Q: What does DFT (PBE) give for Ti2Ni [Fm-3m, #225]?
A: The formation energy is 0.04 eV atom⁻¹.
In experiments on Ti2Ni (Fd-3m), the formation enthalpy is -20 kcal/mol (298 K).